DFT results

Ta at the (10-11)[1-210] symmetric tilt grain boundary of hcp Ru, 1 solute atom per 0.66 nm² by r²SCAN (remark: only its sign was checked against measurements) -> Rice-Wang strengthening energy per solute atom (positive = strengthening, negative = embrittling), solute left at its as-cleaved site 0.34 eV, change in work of separation per unit area (solute left in its as-cleaved position) 0.08 J m⁻²
Pd at the Σ9 (221)[1-10] symmetric tilt grain boundary in fcc Cu, one solute atom per 0.77 nm² by r²SCAN (remark: only its sign was checked against measurements) -> Rice-Wang change in work of separation per solute atom, solute at its most stable site on either fracture surface (negative if embrittling) -0.03 eV, solute-induced change in work of separation, with the solute at its most stable site on either fracture surface -0.01 J m⁻²
Ta at the Ru(0001)/Ti(0001) coincidence interface, A = 1.01 nm² per solute, coincidence lattice of 16:13 surface meshes, azimuthal rotation 13.9°, Ti strained by 2.2% and 2.2% by RPBE (remark: the same calculation in r2SCAN missed its lab check; an idealized interface, with no sites tried inside the Ti; the conductor would break within itself first) -> Rice-Wang strengthening energy per solute atom (positive = strengthening, negative = embrittling), solute remaining on the Ru surface -0.28 eV
Si substituting for Al at the metastable form of the coincidence interface of IrAl(110) with O-terminated α-quartz SiO2(0001), Γ = 1/1.27 atoms/nm², 10:6 interface supercell, twisted by 0°, SiO2 lattice strained 1.4% and -0.6% by r²SCAN (remark: this method missed its lab check; an idealized interface, with no sites tried inside the SiO2; the partner has distorted; the clean interface may be only metastable; the host has moments that may be an artifact; the conductor would break within itself first; the fracture surfaces are metastable; the bare oxygen-rich face may have a lower form) -> Rice-Wang change in work of separation per solute atom, solute on the IrAl fracture surface (negative if embrittling) -0.42 eV, solute effect on work of separation, ΔW_sep per unit area, solute on the IrAl cleavage surface -0.05 J m⁻²
Ge at the Σ17 (530)[001] symmetric tilt grain boundary in bcc Mo, one solute atom per 0.87 nm² by GGA-PBEsol (remark: only its sign in r2SCAN was checked against measurements) -> Rice-Wang strengthening energy per solute atom (positive = strengthening, negative = embrittling), solute left at its as-cleaved site -1.47 eV
N segregant at the O-terminated Cu(111)/SiO2(0001) coincidence interface (SiO2 as α-quartz), Γ = 1/0.66 atoms/nm², 4:1 interface supercell, twisted by 0°, SiO2 lattice strained 2.8% and 2.8% by r²SCAN (remark: this method missed its lab check; an idealized interface, with no sites tried inside the SiO2; the conductor would break within itself first; the bare oxygen-rich face may have a lower form) -> Rice-Wang strengthening energy per solute atom (positive = strengthening, negative = embrittling), solute remaining on the Cu surface -0.98 eV, change in ideal work of separation per area, solute remaining on the Cu surface -0.24 J m⁻²
Pt at the coincidence interface of Mo(001) with TiN(001), one solute atom per 0.79 nm², matched at 8:9 surface cells, rotated by 45°, TiN strained by -0.7% and -0.7% by GGA-PBEsol (remark: the same calculation in r2SCAN missed its lab check; an idealized interface, with no sites tried inside the TiN) -> Rice-Wang strengthening energy per solute atom (positive = strengthening, negative = embrittling), solute remaining on the Mo surface 0.89 eV
Mn in the Σ5 (001) twist grain boundary of FCC Ir, 1 solute atom per 0.74 nm² by RPBE (remark: only its sign in r2SCAN was checked against measurements) -> Rice-Wang change in work of separation per solute atom, solute at its most stable site on either fracture surface (negative if embrittling) 0.03 eV
interstitial N at the Si-terminated NiSi2(111)/Si-terminated 3C-SiC(111) coincidence interface, Γ = 1/1.13 atoms/nm², 9:13 interface supercell, twisted by 13.9°, SiC lattice strained 2.9% and 2.9% by RPBE (remark: the same calculation in r2SCAN missed its lab check; an idealized interface, with no sites tried inside the SiC; the conductor would break within itself first) -> Rice-Wang change in work of separation per solute atom, solute on the NiSi2 fracture surface (negative if embrittling) 0.80 eV
C at the coincidence-site-lattice interface Ru(0001)/β-Si3N4(0001), Γ = 1/1.58 atoms/nm², 25:3 interface supercell, twisted by 30°, Si3N4 lattice strained 2.6% and 2.6% by RPBE (remark: the same calculation in r2SCAN missed its lab check; an idealized interface, with no sites tried inside the Si3N4; includes a transfer of charge that parted faces wouldn't have) -> Rice-Wang change in work of separation per solute atom, solute on the Si3N4 fracture surface (negative if embrittling) 0.71 eV
Cu substituting for Al at the coincidence interface of Al3Sc(111) with Ta-terminated WC-type TaN(0001), one solute atom per 0.87 nm², matched at 1:4 surface cells, rotated by 0°, TaN strained by -1.6% and -1.6% by GGA-PBEsol (remark: the same calculation in r2SCAN missed its lab check; an idealized interface, with no sites tried inside the TaN; the conductor would break within itself first) -> Rice-Wang change in work of separation per solute atom, solute on the Al3Sc fracture surface (negative if embrittling) 0.17 eV
Ni at the Cu(111)/TaN(0001) coincidence interface with Ta-terminated WC-type TaN, Γ = 1/0.66 atoms/nm², 4:3 interface supercell, twisted by 30°, TaN lattice strained -0.6% and -0.6% by r²SCAN (remark: this method missed its lab check; an idealized interface, with no sites tried inside the TaN; the host has moments that may be an artifact; the conductor would break within itself first) -> Rice-Wang strengthening energy per solute atom (positive = strengthening, negative = embrittling), solute remaining on the Cu surface 0.33 eV, change in ideal work of separation per area, solute remaining on the Cu surface 0.08 J m⁻²
Si-site P at the symmetric tilt grain boundary with (114) boundary plane and [1-10] tilt axis in C11b MoSi2, 1 solute atom per 0.81 nm² by RPBE (remark: not checked against measurements; the fracture surfaces are metastable) -> Rice-Wang strengthening energy per solute atom (positive = strengthening, negative = embrittling), solute left at its as-cleaved site -0.30 eV
Cl substituting for Co at the coincidence interface of Si-terminated CoSi2(111) with N-terminated wurtzite AlN(000-1), Γ = 1/1.10 atoms/nm², 9:13 interface supercell, twisted by 13.9°, AlN lattice strained 0.7% and 0.7% by GGA-PBEsol (remark: the same calculation in r2SCAN missed its lab check; an idealized interface, with no sites tried inside the AlN; the conductor would break within itself first) -> Rice-Wang change in work of separation per solute atom, solute on the CoSi2 fracture surface (negative if embrittling) -2.24 eV
F at the coincidence interface of Mo(110) with O-terminated α-quartz SiO2(0001), one solute atom per 1.19 nm², matched at 17:6 surface cells, rotated by 4.7°, SiO2 strained by -0.9% and -4.3% by RPBE (remark: the same calculation in r2SCAN missed its lab check; an idealized interface, with no sites tried inside the SiO2; the partner has distorted; the conductor would break within itself first; the fracture surfaces are metastable; the bare oxygen-rich face may have a lower form) -> Rice-Wang strengthening energy per solute atom (positive = strengthening, negative = embrittling), solute remaining on the Mo surface -1.39 eV
carbon at the coincidence-lattice interface between Cu(111) and the Al-terminated (0001) face of wurtzite-structure AlN, Γ = 1/0.72 atoms/nm², 13:9 interface supercell, twisted by 13.9°, AlN lattice strained -2.2% and -2.2% by r²SCAN (remark: this method missed its lab check; an idealized interface, with no sites tried inside the AlN; the conductor would break within itself first) -> Rice-Wang strengthening energy per solute atom (positive = strengthening, negative = embrittling), solute remaining on the Cu surface 0.45 eV, change in ideal work of separation per area, solute remaining on the Cu surface 0.10 J m⁻²
interfacial P in the Ir(111)/N-TiN(111) coincidence interface (N-terminated TiN), Γ = 1/1.02 atoms/nm², 16:13 interface supercell, twisted by 13.9°, TiN lattice strained 0.8% and 0.8% by r²SCAN (remark: this method missed its lab check; an idealized interface, with no sites tried inside the TiN) -> Rice-Wang strengthening energy per solute atom (positive = strengthening, negative = embrittling), solute remaining on the Ir surface -0.34 eV, change in ideal work of separation per area, solute remaining on the Ir surface -0.05 J m⁻²
fcc Ag symmetric tilt Σ5 (310)/[001] GB with S solute, 1 solute atom per 1.07 nm² by r²SCAN (remark: only its sign was checked against measurements) -> Rice-Wang change in work of separation per solute atom, solute at its most stable site on either fracture surface (negative if embrittling) -0.88 eV, solute-induced change in work of separation, with the solute at its most stable site on either fracture surface -0.13 J m⁻²
titanium at the coincidence-lattice interface between Ru(0001) and the N-terminated (000-1) face of wurtzite-structure AlN, Γ = 1/0.76 atoms/nm², 4:3 interface supercell, twisted by 30°, AlN lattice strained 0.5% and 0.5% by GGA-PBEsol (remark: the same calculation in r2SCAN missed its lab check; an idealized interface, with no sites tried inside the AlN; includes a transfer of charge that parted faces wouldn't have) -> Rice-Wang change in work of separation per solute atom, solute on the AlN fracture surface (negative if embrittling) -3.48 eV
B replacing Si at the Σ5 (310) symmetric tilt boundary about [001] in fluorite-structured CoSi2, 1 solute atom per 0.89 nm² by RPBE (remark: not checked against measurements; the host has moments that may be an artifact; the fracture surfaces are metastable) -> Rice-Wang change in work of separation per solute atom, solute at its most stable site on either fracture surface (negative if embrittling) -0.15 eV
Rh (fcc) sigma-3 (111)[1-10] symmetric tilt grain boundary containing Cu, 1 solute atom per 0.75 nm² by RPBE (remark: only its sign in r2SCAN was checked against measurements) -> Rice-Wang change in work of separation per solute atom, solute at its most stable site on either fracture surface (negative if embrittling) -0.27 eV
substitutional Al on Si sites at the (101) twin boundary of MnP-type NiSi, 1 solute atom per 1.01 nm² by GGA-PBEsol (remark: not checked against measurements; the fracture surfaces are metastable) -> Rice-Wang strengthening energy per solute atom (positive = strengthening, negative = embrittling), solute left at its as-cleaved site 0.07 eV
S replacing Al at the Σ11(113)[1-10] symmetric tilt GB of L1_2-Al3Sc, 1 solute atom per 1.11 nm² by r²SCAN (remark: not checked against measurements) -> Rice-Wang strengthening energy per solute atom (positive = strengthening, negative = embrittling), solute left at its as-cleaved site -1.15 eV, change in work of separation per unit area (solute left in its as-cleaved position) -0.17 J m⁻², energy to transfer the solute from a substitutional site in bulk Al3Sc to the free-surface site where cleavage leaves it -2.16 eV
interfacial carbon interstitial in coincidence-matched Al3Sc(111)/Ru(0001), A = 0.87 nm² per solute, coincidence lattice of 3:13 surface meshes, azimuthal rotation 16.1°, Ru strained by 2.7% and 2.7% by r²SCAN (remark: this method missed its lab check; an idealized interface, with no sites tried inside the Ru; the conductor would break within itself first) -> Rice-Wang change in work of separation per solute atom, solute on the Al3Sc fracture surface (negative if embrittling) -0.14 eV, solute effect on work of separation, ΔW_sep per unit area, solute on the Al3Sc cleavage surface -0.03 J m⁻²